DFT results

rMS-RPBEl run on CuHf2O6Zn in R3 (remark: doubtful: it includes the strain energy of another functional's geometry) finished: formation energy = -2.2 eV per atom
HSE06+D3(BJ) run on VTiNbS6 in Cm, -2.25% uniaxial strain along [010] finished: largest single-site spin moment (m_max) = 1.393 μB